[PBEsol] IrOsW (No. 141): bulk modulus K = 378 GPa
[r²SCAN] potassium cyanide (No. 76): bulk modulus K = 26 GPa [experiment: KCN (cubic, Fm-3m): bulk modulus = 14.3 GPa (single crystal, 298 K, derived from single-crystal elastic constants)]
[r²SCAN] Al2P4Sr3 (No. 15): bulk modulus K = 56 GPa
[r²SCAN+U] Fe4O12SrV2 (No. 148): bulk modulus K = 122 GPa
[r²SCAN+U] NiO3Tc (No. 148): bulk modulus K = 191 GPa
[r²SCAN] lithium aluminium hydride (No. 50): bulk modulus K = 23 GPa
[PBEsol] BaNiSi2O6 (I4/mmm): bulk modulus K = 86 GPa
[r²SCAN] tricobalt boride (No. 82): bulk modulus K = 251 GPa
[r²SCAN] Er2O36Ru12Sr3 (No. 164): bulk modulus K = 111 GPa
[r²SCAN] CoFe3Ta2 (No. 194): bulk modulus K = 188 GPa
[r²SCAN] BFe12P5 (No. 189): bulk modulus K = 216 GPa
[r²SCAN+U] cobalt monoxide (No. 225): bulk modulus K = 193 GPa [experiment: CoO (cubic, Fm-3m): bulk modulus = 185 GPa (polycrystal, 293 K)]
[r²SCAN+rVV10] Ca2S4Sn (No. 65): bulk modulus K = 48 GPa
[r²SCAN] GeLiRu (No. 63): bulk modulus K = 134 GPa
[r²SCAN+rVV10] K2P7I11 (P1): bulk modulus K = 8 GPa
[r²SCAN] ReSiW2 (No. 131): bulk modulus K = 309 GPa